DFT results

When CoCp(CO)2 adsorbed on fluorinated monoclinic ZrO2(-111), with 18.0 F per nm² (coverage 0.75 per nm², intact) is calculated with r²SCAN+rVV10 (remark: the surface is metastable, as it has a lower form; a bond of the surface opens), the shortest bond from adsorbate O to surface Zr is 2.39 Å, the largest change in Co-C bond length on adsorption is -0.041 Å, the largest change in C-O bond length on adsorption is 0.026 Å and the largest change in C-C bond length on adsorption is 0.015 Å.